DFT results

With PBE, we obtain for cubic PbZrCo₂ (Fm-3m, No. 225) a largest site-resolved magnetic moment of 1.11 Bohr magnetons, a net magnetization of 0.36 T, an abs((N_↑ − N_↓)/(N_↑ + N_↓)) at E_F of 97 % and a min(E_non-FM) − E_FM of 78 meV per magnetic atom. Calculations on monoclinic CsSbTeSe (Pm, No. 6) with r²SCAN+rVV10 yield a crystal density of 4.88 g/cm3, a ΔE vs. competing phases of 47 meV atom⁻¹ and a cohesive energy (E_coh) of 2.89 eV per atom. Calculations on Ba3Co2O6 (I4/mmm) (double counting: fixed, kelvin: 600) with PBEsol+DMFT at 600 K with a fixed double counting, paramagnetic yield a largest dynamically screened local magnetic moment along a single axis in the paramagnetic phase (DMFT) of 2.3 Bohr magnetons and a max. local √⟨m_z²⟩ (DMFT) of 2.53 Bohr magnetons. Calculations on tetragonal AgTl₂PTe₄ (I-42m, No. 121) with HSE06 yield a computed energy band gap of 0.49 eV. With HSE06, we obtain for orthorhombic Li₃P₂O₂N₃ (Cmc2₁, No. 36) a computed min. direct gap of 7.20 eV. With r²SCAN+rVV10, we obtain for hexagonal B₂Se₃Cl₃ (P6/m, No. 175) a net spin moment of 0.00 μB/atom. Calculations on hexagonal SnMgNa₂ (P6₃/mmc, No. 194) with r2SCAN yield a crystal density of 2.85 g/cm3, a ΔE vs. competing phases of -58 meV atom⁻¹ and a cohesive energy (E_coh) of 2.07 eV per atom. Calculations on triclinic VTiMn₂O₆ (P1, No. 1) with r²SCAN+U yield a largest site-resolved magnetic moment of 4.11 Bohr magnetons, a net magnetization of 0.00 T and a min(E_non-FM) − E_FM of -14.9 meV per magnetic atom. Calculations on tetragonal tellurium(IV) oxide (TeO₂) (P-42₁m, No. 113) with r²SCAN+rVV10 yield a ΔE vs. competing phases of 27 meV atom⁻¹. Calculations on Dy3CoGaSe7 (P63) with r2SCAN yield a crystal density of 6.95 g/cm3 and a ΔE vs. competing phases of 44 meV atom⁻¹. Calculations on rhombohedral CrMnAgF₆ (R3, No. 146) with PBE yield a crystal density of 4.28 g/cm3, a ΔE vs. competing phases of 85 meV atom⁻¹ and a cohesive energy (E_coh) of 4.12 eV per atom. With r2SCAN, we obtain for tetragonal Rb₂SbCl₆ (P4/mmm, No. 123) a clamped-ion permittivity ε_∞ computed with the r2SCAN functional of 4.49. Calculations on monoclinic NaNH₇B (Cc, No. 9) with r2SCAN yield a crystal density of 0.94 g/cm3, a ΔE vs. competing phases of 19 meV atom⁻¹ and a cohesive energy (E_coh) of 3.19 eV per atom. With HSE06, we obtain for TlGaO2 (P212121) a computed energy band gap of 3.71 eV. With r2SCAN, we obtain for hexagonal Mg₃Dy₂Ge₃ (P6₃/mmc, No. 194) (remark: 4f moments left out) a net spin moment of 0.00 μB/atom. Calculations on marcasite FeTe2 (Pnnm) with r²SCAN+rVV10 yield a crystal density of 8.24 g/cm3 and a cohesive energy (E_coh) of 3.41 eV per atom. In experiments on it, the density is 8.094 g/cm³ (300 K) and the cohesive energy is 3.02 eV per atom (atomization enthalpy at 298 K, from formation enthalpy).